Task: estimate the HSE06-D3(BJ)//r²SCAN+rVV10 result for the reaction O-SnMe(NMe2)2* + NH3 → O-SnMe(NH2)(NMe2)* + HNMe2 (co-reactant's ligand exchange; following O-H* + SnMe(NMe2)3 → O-SnMe(NMe2)2* + HNMe2; the grafted Sn is bonded to one O of the surface) on α-cristobalite SiO2(101) with 4.9 single silanols per nm² (1.63 nm² cell).
Answer: slab LUMO energy relative to vacuum after the reaction step (any gaseous product removed) -1.22 eV